r2SCAN+D3(BJ) run on Al₈Se₅S₃ in P3m1 finished: lattice parameter a = 3.673 Å, cell length c = 32.46 Å
DFT-r2SCAN run on Cd₂SSe in P3m1, Se-site As (AsSe) (site 1 of 3), 1 in 9 finished: lattice parameter a = 4.235 Å, cell length c = 20.95 Å, doped-site bond distance d_avg, averaged over the 4 nearest neighbours = 2.594 Å, relative change in mean atomic volume = -0.086 %
PBE+D3(BJ) run on GeSiC₂ in P3m1, C-site N (NC) (next to 3 Si), 1 in 18 finished: lattice parameter a = 3.170 Å, doped-site bond distance d_avg, averaged over the 3 nearest neighbours = 1.825 Å
DFT (LDA) run on C11b NbSi2 in I4/mmm finished: lattice parameter a = 3.239 Å, cell length c = 8.151 Å, volumetric mass density = 5.790 g/cc, mean nearest-neighbour distance = 2.657 Å, minimum nearest-neighbour distance = 2.651 Å [experiment: NbSi2 (P6222): density 5.7 g/cm³ (X-ray)]